| crystal | space group | case | functional | remark | formation enthalpy [eV] |
|---|---|---|---|---|---|
| In2PAs | R3m | neutral As-on-In antisite (next to 1 As and 3 P), 32-atom cell, from the pure elements | MACE-MPA-0 (machine-learned potential) | - | 1.53 |
| Ge1 N4 Si2 | P2_1/m | neutral Si vacancy (site 2 of 2), 28-atom cell, μ_i = μ_i(pure element) | r²SCAN | - | 11.94 |
| Ir1 Mo1 Si4 Ti2 | Pm | neutral Ir antisite on the Mo site, 32-atom cell, μ_i = μ_i(pure element) | r²SCAN | - | -0.51 |
| wurtzite SiC | - | neutral Si antisite on the C site, 48-atom host supercell, Si-rich regime | PBEsol | - | 3.54 |
| YPtBi | F-43m | neutral Pt-on-Bi antisite, 24-atom cell, from the pure elements | WC | doubtful: it includes the strain energy of another functional's geometry | 1.75 |
| Se4 Te2 Zr3 | P3m1 | neutral F in an interstitial position, 36-atom cell, μ_i = μ_i(pure element) | rVV10 | - | -2.39 |
| In1 N8 Sc4 Y3 | Pmmm | neutral N vacancy (next to 4 Sc and 2 Y), 32-atom cell, μ_i = μ_i(pure element) | r2SCAN+rVV10 | - | 4.03 |
| Ba2 O9 Sr1 Ti3 | P4mm | neutral Ti vacancy (site 2 of 3), 30-atom cell, μ_i = μ_i(pure element) | PBE | doubtful | 14.66 |
| Pt1 S6 Sn2 | P-3m1 | neutral S antisite on the Sn site, 36-atom cell, μ_i = μ_i(pure element) | PET-OMat-S+D3(BJ) (machine-learned potential) | - | 2.73 |
| Sb6SeTe8 | Cm | neutral Se-on-Te antisite (site 4 of 5), 30-atom cell, from the pure elements | r2SCAN+rVV10 | doubtful: it includes the strain energy of another functional's geometry | -0.13 |
| β-Ge3N4 | P6_3/m | neutral Ge vacancy, 28-atom host supercell, Ge-rich regime | AM05 | doubtful: it includes the strain energy of another functional's geometry | 8.75 |
| kyawthuite (BiSbO4) | - | neutral Sb antisite on the Bi site, 36-atom cell, μ_i = μ_i(pure element) | SevenNet-l3i5 (machine-learned potential) | - | -0.06 |